PBE+D3(BJ) run on SnSeS (space group P1), sheet, 1 layer (remark: doubtful) finished: valence band maximum below the vacuum level = 6.33 eV
HSE06 hybrid DFT run on monoclinic SnZrS4 (space group P2/m), free-standing 2D crystal, layer count 1 finished: calculated minimum vertical band gap = 1.829 eV